Computed values

[r2SCAN on r2SCAN+rVV10 geometries] bixbyite-phase In₂O₃(111) after hydroxylation, with 3.4 OH/nm² in bridging positions, surface In atom (bonded to 4 O, and to 2 F of the adsorbate; 1.7 Å below the adsorbate-free surface's top heavy atom) beside reacted MoF6 (split into F5MoO (with O from the slab, on In) and F (on In)), surface concentration Γ = 0.56 nm⁻² (remark: other products may be lower): atoms-in-molecules (AIM) charge on In in the ground state = 1.99 e, In Bader charge (core-hole state, incl. hole charge) = 2.44 e